First-principles data

formula  space group  functional  CIELAB lightness L*  CIELAB a*  CIELAB b* (+ yellow, − blue)  CIELAB chroma C*
Pa2O2Se  P-3m1  r2SCAN meta-GGA  68  8  5  9